Computed values

## C₆H₁₄Cl₂N₂O₂Zn (space group P1̄)
HSE06+D3(BJ) results
calculated minimum direct band gap: 5.750 eV

## Nb₂MoS₂Se₄ (space group P3m1), +2.4% [112̄0] uniaxial strain
rev-vdW-DF2 results
average strain perpendicular to the loading direction: -0.544 %